{"formula": "Nb3Al3Si2C4", "sg": "P-3m1", "xc": "PET-OMat-S (machine-learned potential)", "B0 [GPa]": 170}